[PBEsol] ZrHfSiO6 (P1): mean electron mass = 0.60 electron masses
[r²SCAN+D3(BJ)] Hf2ZrS4Se2 (Cm) (remark: doubtful): mean electron mass = 0.62 electron masses
[PBEsol] SnCdSiGeO7 (P1): mean electron mass = 0.30 electron masses
[r2SCAN] Cd8Zn3HgS2Se10 (P1): mean electron mass = 0.10 electron masses
[optB88-vdW] SnZrO4, sheet: mean electron mass = 0.35 electron masses
[PBE+D3(BJ)] MnBi2Te4 (R-3m), sheet, 1 layer: mean electron mass = 0.71 electron masses
[LDA] ordered Mg0.5Zn0.5Si0.5Ge0.5O3 (R3): mean electron mass = 0.32 electron masses
[rev-vdW-DF2] MoSSe (Cm), 2D sheet, layer count 2: mean electron mass = 0.77 electron masses
[LDA] ordered In0.25Ga0.75Se (Cm): mean electron mass = 0.09 electron masses
[r²SCAN+rVV10] ordered Na2Se2.5S0.5 (Cm) (remark: doubtful): mean electron mass = 0.43 electron masses
[PBEsol] ordered In0.25Ga0.25Al0.5Sb (I-42m) (remark: doubtful): mean electron mass = 0.12 electron masses
[PBE+D3(BJ)] AlIn2GaSe4, sheet: mean electron mass = 0.19 electron masses